[transition-state theory with Eckart tunneling on PBE0-D3(BJ)//ωB97X-D3(BJ)] the gas-phase silylation SiH3N(CH3)2 + Si2H6 → CH3N(CH3)SiH2SiH3 + SiH4 (remark: not checked against measurements): log10 k_HPL at 100 °C (k in cm³/molecule/s) = -43.6, log10 k_HPL at 200 °C (k in cm³/molecule/s) = -37.6, log10 k_HPL at 300 °C (k in cm³/molecule/s) = -33.7, log10 k_HPL at 400 °C (k in cm³/molecule/s) = -30.9
[RPBE at r²SCAN's lattice] 4H-SiC, complex formed by substitutional vanadium on the Si site and antisite Si on the C sublattice, 4H polytype, charge +2, Cs symmetry, local vibrational mode: the 2nd highest of 5, mostly of atoms other than the defect's Si, in a phonon gap (remark: its lab check passed, but had no case like this): harmonic frequency = 696 1/cm
[ωB97M-V/SMD//B3LYP-D4] the aqueous cleavage of the Si-As bond of Si(OH)3-AsH2 (a cluster model of arsenic-doped silicon) by water, 3 further explicit waters, in pure water, associative path (remark: this method missed its lab check): ΔG(separated reactants → reactant complex) at 25 °C = 10.8 kJ mol⁻¹, relative Gibbs energy of intermediate 1 (adduct, 25 °C, separated reactants = 0) = 58.9 kJ mol⁻¹, free energy of the second transition state (Si–As bond breaking) relative to the isolated reactants at 25 °C = 72.9 kJ mol⁻¹, Gibbs energy of the 2nd intermediate with respect to the infinitely separated reactants at 25 °C (bond ruptured, new group attached to the centre) = 65.3 kJ mol⁻¹, relative Gibbs energy of the post-reaction complex (25 °C, separated reactants as zero) = -68.1 kJ mol⁻¹
[scalar-relativistic r²SCAN] pair of neutral N and Ca atoms in vacuum, in the lowest electronic state located: energy of the HOMO with the atoms 1.5 Å apart = -3.84 eV, energy of the HOMO with the atoms 1.6 Å apart = -3.71 eV, energy of the HOMO with the atoms 1.8 Å apart = -3.06 eV
[r²SCAN+rVV10//rev-vdW-DF2] CCHCHC(C)O* → CCHCHCC* + O* on Rh(211) (remark: the same calculation in rev-vdW-DF2 missed its lab check; the slab's lower magnetic state isn't used): activation energy from the adsorbed reactant = 1.63 eV
[LAK on r²SCAN geometries] amorphous InGaZnO4 of low density (5.53 g/cm³), Zn atom (bonded to 4 O; 3.56 Å from the defect) at interstitial H (charge +1; as a hydroxyl; nearest metals In at 2.6 Å, Zn at 2.7 Å, In at 2.8 Å, Ga at 3.0 Å and In at 3.1 Å) (remark: such values missed their lab check; a learned potential made the glass): C_Q(⁶⁷Zn) = -27.3 MHz
[ωB97M-V//ωB97X-D3(BJ)] electron-induced dipolar dissociation (DD) of an isolated AlH molecule into Al⁺ and H⁻ (remark: not checked against measurements): thermochemical threshold at 0 K = 8.01 eV
[ωB97M-V//ωB97X-D3(BJ)] addition channel of the gas-phase VOCl3 + NH3 reaction leading to V(NH2)(OH)Cl3 (remark: not checked against measurements): 298 K reaction enthalpy = 97.5 kJ mol⁻¹, Gibbs free energy change for the reaction at 100 °C and 1 bar = 149.0 kJ mol⁻¹, Gibbs free energy change for the reaction at 200 °C and 1 bar = 162.6 kJ mol⁻¹, Gibbs free energy change for the reaction at 300 °C and 1 bar = 175.9 kJ mol⁻¹, Gibbs free energy change for the reaction at 400 °C and 1 bar = 188.9 kJ mol⁻¹
[harmonic transition-state theory on r²SCAN+rVV10//rev-vdW-DF2] reaction Rh(Me-amd)(CO)2* → Rh(CO)2* + Me-amd* on Si-terminated MnP-type RhSi(011) (axes b < a < c), Me-amd: N,N'-dimethylacetamidinate (remark: the same calculation in rev-vdW-DF2 missed its lab check on barriers; a lower minimum than the products' lies just after the saddle; no saddle, as the path falls straight to the products): log10 of the reverse rate coefficient in s⁻¹ per surface site at 300 °C, for unit coverages of the reacting species = 5.9
[RPBE//rev-vdW-DF2] dissociation of adsorbed CH2N into adsorbed HCN and H on the Al/Rh-terminated RhAl(110) surface (remark: not checked against measurements): reaction energy relative to isolated adsorbed species, without coadsorbate interactions = 0.28 eV
[rev-vdW-DF2] cyclo-CH2CH2CHCHCH adsorption structure on CoAl(110) with Al/Co surface termination: shortest C–Co bond length between adsorbate and surface = 2.02 Å, shortest C–Al bond length between adsorbate and surface = 2.38 Å, largest C-C bond length inside the adsorbate = 1.56 Å
[r²SCAN+rVV10] SiH4 adsorbed on the bare (110) facet of Ta, coverage 0.81 per nm², reacted: split into SiH (on Ta) and 3 × H (on Ta), 3 Si-H bonds opened: non-local van der Waals contribution to the adsorption energy = -0.28 eV
[HSE06 on r²SCAN geometries] amorphous indium zinc oxide with an atomic In:Zn ratio of 1:3, O atom (bonded to 1 In and 3 Zn; 3.30 Å from the defect) at interstitial H (charge -1; as a hydroxyl; nearest metals Zn at 2.4 Å, Zn at 2.4 Å, In at 2.5 Å, In at 2.6 Å and Zn at 3.4 Å) (remark: such values missed their lab check; a learned potential made the glass; it may ionize in a larger cell; metals trap two of the electrons, and in HSE06 such forms are almost never as stable as charge +1; the sign means little, as η is near 1): ¹⁷O quadrupolar coupling constant C_Q = -1.74 MHz
[r2SCAN] near-interfacial V_O defect with one Cl atom added, a-HfO2 on a-In2O3, z = 1.3 Å into amorphous In2O3, with z = 0 at interface 1 (remark: one site in one model; a nearby site is lower; a lower state of another sort isn't counted; a lower structure may be missing; not checked against measurements): binding energy with respect to atomic Cl (positive = exothermic binding) at E_F = E_V of amorphous In2O3 = 0.05 eV, E_b(Cl) at E_F = midgap of a-In2O3 (vs. free Cl atom, E_b > 0 means bound) = 0.61 eV, Cl binding energy with E_F at the conduction band edge of a-In2O3 (free-atom reference, positive = bound) = 1.17 eV
[PBEsol] wurtzite-type AlN with yttrium substituted on 8.33% of the cation sites, no applied stress, one SQS realization with cell contents Al44Y4N48 (remark: the same calculation in r2SCAN+rVV10 missed its lab check): k_t^2 = 10.0 %
[r2SCAN] wurtzite AlN with 25% In on the cation sublattice, the In atoms occupying only every other basal plane, no applied stress or strain, Al36In12N48 cell, mono-domain (remark: the same calculation in r2SCAN+rVV10 missed its lab check): piezoelectric modulus d33 = 4.4 pm/V, piezoelectric modulus d31 = -2.1 pm/V, piezoelectric modulus d15 = -4.0 pm/V, d33,f (clamped film, along c) = 3.19 pm/V
[r²SCAN+rVV10] a free-standing (110) film of 6 cation layers cut from tetragonal (P42/nmc) Hf0.5Zr0.5O2, indexed on a 3.6 × 3.6 × 5.2 Å cell, Hf and Zr in alternate planes, at -1.5% biaxial strain, bare (remark: the same calculation in HSE06 missed its lab check; it may have no barrier to the lower form; only metastable; the k-mesh can miss a band edge): mean bulk-based ionization potential (IP) of the top and bottom surfaces = 8.23 eV
[PBEsol ΔSCF on r²SCAN+rVV10 geometries] clean α-Al2O3(0001), surface Al atom (bonded to 3 O, and to O of the adsorbate; 0.4 Å above the adsorbate-free surface's top heavy atom) beside reacted acetylacetone (enol) (split into C5H7O2 (on Al) and H (on O)), adsorbate coverage of 0.73 per nm² (remark: its calibration, in a metal, may not carry over; other products may be lower): aluminum 2p3/2 ionisation energy referred to the adsorbate-free surface's vacuum level after calibration against a single measured line = 78.48 eV
[HSE06] ZrRuP (Pnma), r2SCAN structure, axes b < a < c: specific Sharvin conductance, (111) plane = 0.404 ×10¹⁵ S/m²
[r²SCAN+rVV10] polar orthorhombic (Pca21) HfO2 with Ca on 6.25% of the cation sites and compensating vacancies on 3.12% of the O sites, stress-free, one quasi-random Hf30Ca2O62 cell, uniform polarization reversal with the polar and spacer layers swapping roles: cell volume per cation at the saddle point = 33.48 Å³, theoretical bandgap (at the transition state) = 4.27 eV
[r2SCAN] ZrO2, tetragonal, S.G. P42/nmc, on a (011) polar-phase template at +1% epitaxial strain, each phase in its own minimum-energy orientation (remark: the same calculation in r2SCAN+rVV10 missed its lab check; functionals disagree widely): tr(ε^S)/3 (static, relative) = 101.5, out-of-plane static permittivity at fixed strain, fourfold axis in plane = 67.2, minimum principal static dielectric constant (clamped, constant strain) = 17.4, second-largest principal static permittivity at constant strain = 67.2, ε_max^S (static, largest principal value) = 219.9
[HISS] a Ga dangling bond (backed by two As and one O) with added H near the interface of Al2O3 on Ga-terminated GaAs(001), 0.5 Å into the GaAs from interface 2, the lower cation-terminated (001) face of GaAs against Al2O3 (remark: one site in one model; a lower structure may be missing; not checked against measurements): binding energy of H relative to a free H atom (positive if bound), charge state 0 before and after binding = 3.34 eV, H binding energy E_b (free-atom reference, E_F at the GaAs VBM, positive = bound) = 2.29 eV, binding energy with respect to free atomic hydrogen for a mid-gap Fermi level in GaAs (positive means favourable) = 3.10 eV, E_b vs. free H atom (E_F = E_c of GaAs, > 0 if bound) = 3.06 eV
[HSE06] Cl_S adjacent to V_S in the same S plane, free-standing 2H-MoS2 single layer: stable defect charge q (E_F = midgap) = 0.00 e, maximum stable charge state = 1 e, lowest stable charge state = -1 e
[r²SCAN+rVV10] polar orthorhombic (Pca21) HfO2, (001) film, -1% biaxial strain, single domain, axis 1 = long axis, axis 3 ∥ P (fluorite reference) (remark: not checked against measurements): 33 component of the piezoelectric stress tensor e = -1.11 C m⁻², 31 component of the piezoelectric stress tensor e = -1.19 C m⁻², 32 component of the piezoelectric stress tensor e = -1.43 C m⁻², 15 component of the piezoelectric stress tensor e = -0.12 C m⁻², 24 component of the piezoelectric stress tensor e = 0.71 C m⁻²